With MS2, we obtain for PbGe (Imm2) a DOS near EF (about ±0.2 eV) of 0.220 states/eV per atom.